- amorphous SiO2 with 4.1 OH per nm², band of the bend of OH bonded to Si (mixed with the rock of CH2 bonded to C and N; rock of CH3 bonded to C; the 2nd highest in wavenumber of 3 such; 2 modes per cell) at the reacting site after the step O-H* + Hf(NEtMe)4 → O-Hf(NEtMe)3* + HNEtMe, 1.5 nm² cell: r2SCAN+rVV10 (remark: such values missed their lab check in r2SCAN+rVV10; one small patch, and a learned potential made the glass; the product may have lower forms) lower end of the band's harmonic frequency range 1160 cm^-1, ν̃_harm of the band's highest-wavenumber component 1168 cm^-1